First-principles data

orthorhombic Ti2NbAl5 in No. 25
functional: DFT-r2SCAN
volume: 16 Å³/atom

rhombohedral Ba3Bi2O8 in No. 166
functional: DFT-r2SCAN
volume: 19 Å³/atom

Hf2RuZn in P4/mmm
functional: AM05
volume: 17 Å³/atom

orthorhombic Ca4Ag3AuP4 in No. 44
functional: DFT-PBEsol
volume: 20 Å³/atom

rhombohedral Mg5ZnO6 in No. 155, under biaxial strain of -1% in the (0001) plane
functional: DFT-r2SCAN
volume: 11 Å³/atom

tetragonal LaScCu2O2Te2 in No. 99
functional: DFT-r2SCAN
volume: 19 Å³/atom

tetragonal Cd3S2Te in No. 119
functional: revPBE0
volume: 29 Å³/atom

tetragonal YLu5Al2O2 in No. 139
functional: MACE-MPA-0 (machine-learned potential)
volume: 21 Å³/atom

cubic Zn3PtSn8 in No. 221
functional: HISS
volume: 24 Å³/atom

tetragonal CoPd7 in No. 139
functional: DFT-r2SCAN
volume: 15 Å³/atom

cubic ZrRuNiZn in No. 216
functional: optB88-vdW
volume: 15 Å³/atom

cubic V3Fe in No. 223, under biaxial strain of -1.5% in the (001) plane
functional: r²SCAN+rVV10
volume: 12 Å³/atom